First-principles data

At the r²SCAN level, HfCoN2 in P3m1, trigonal shows an average volume per atom of 11.6 A^3/atom. According to r²SCAN+rVV10, a (0 0 1)-oriented surface of Al4LiCsSb2Te4 in I-4m2, tetragonal has a semilocal ionization energy of 1.82 eV and a semilocal electron affinity χ = E_vac − EC of 0.37 eV. At the r²SCAN level, a (0001)-oriented surface of Nb4SmS8 in P63/mmc, hexagonal shows a workfunction of 2.68 eV. At the r²SCAN+rVV10 level, Sn2Mg6NaK2RbO12 in Cmcm, orthorhombic shows a net spin moment of 0.00 μB per atom. According to r²SCAN+rVV10, a (10-11)-oriented surface of TaPdBaKO6 in R3m, rhombohedral (remark: may be polar) has a surface formation energy of 1.22 J/m2. According to r²SCAN+U with 0 eV on V, a (0 0 1)-oriented surface of V4NbPa3ThSi3O28 in P1, triclinic (on: anion, u: V 0) has a H adsorption energy at an anion site of -1.70 eV. At the GGA-PBEsol level, a (1 0 2)-oriented surface of Re4VB3 in I4/mcm, tetragonal shows a surface formation energy of 3.15 J/m2. According to r²SCAN, a (1 0 3)-oriented surface of Co2ZrSi2 in P4/nmm, tetragonal (non-spin-polarized) (remark: perhaps lowered by a distortion) has a surface formation energy of 2.12 J/m2. At the r²SCAN+rVV10 level, SnInScHgS6 in P2/c, monoclinic shows a K0 of 58 GPa. According to r²SCAN, a neutral Ga vacancy in HfTa7Pt8Ga8 in F-43m (Ga-rich) has a formation energy of 2.28 eV. According to r²SCAN+rVV10, Ba3Sr2Sn4O13 in Cmcm has a net spin moment of 0.00 μB per atom. According to r²SCAN, ThSiSeS3 in C2, monoclinic has a shear modulus G of 26 GPa and a tensile modulus of 66 GPa. According to HSE, Nb3NiF18 in R32, rhombohedral has a calculated bandgap of 3.27 eV. At the r²SCAN+rVV10 level, aluminum arsenate in Cmmm, orthorhombic shows a density of 5.16 g/cc, a signed distance to the hull of all other phases (positive above) of -100 meV per atom and a cohesive energy (E_coh) of 5.27 eV atom⁻¹. Measurements on AlAsO4 (alarsite, P3121) find a density of 3.32 g/cm³. At the r²SCAN level, a (0 1 0)-oriented surface of AlGa2InO6 in C2/c, monoclinic shows a surface formation energy of 1.34 J/m2. According to r²SCAN+rVV10, Ti2Bi2NaKO8 in P21, monoclinic has an average volume per atom of 13.7 A^3/atom. At the r²SCAN level, HfRu2Si in Fm-3m, cubic shows a shear modulus G of 122 GPa and a tensile modulus of 314 GPa. At the the study of a defect (r²SCAN, against HSE06's band edges) level, a Li-for-Mg substitution (Li_{Mg}) in WMgN2 in P63/mmc, hexagonal shows a defect formation energy for a midgap Fermi level, minimized over the allowed atomic chemical potentials of -1.43 eV. According to r²SCAN, a (0 0 1)-oriented surface of Ni9Nb2Ta in I4/mmm, tetragonal (non-spin-polarized) has a surface formation energy of 2.60 J/m2. At the r²SCAN+rVV10 level, SnGaInHgP4 in I-4, tetragonal shows an average volume per atom of 23.8 A^3/atom. At the HSE level, GaAsO4 in Imma shows a calculated Eg (direct) of 4.84 eV, a calculated electronic band gap Eg with SOC included of 4.69 eV, a density of 4.54 g/cc and a signed distance to the hull of all other phases (positive above) of 52 meV per atom. Measurements on GaAsO4 (hexagonal, P3121) find a density of 4.2 g/cm³ (calculated from X-ray cell). At the r²SCAN+rVV10 level, Cu4LaBa2 in R-3m, rhombohedral shows a density of 5.60 g/cc, a signed distance to the hull of all other phases (positive above) of 12 meV per atom, a cohesive energy (E_coh) of 3.69 eV atom⁻¹ and a density of states at the Fermi level of 0.63 per eV per atom. According to r²SCAN+rVV10, Al4Ni3CoLa4 in Pmc21, orthorhombic has a density of 6.36 g/cc, a cohesive energy (E_coh) of 4.74 eV atom⁻¹ and a density of states at the Fermi level of 0.338 per eV per atom. At the r²SCAN+rVV10 level, a (1 2 -1)-oriented surface of GdPb11SbTe17 in P1, triclinic (remark: may be polar) shows a surface formation energy of 0.39 J/m2.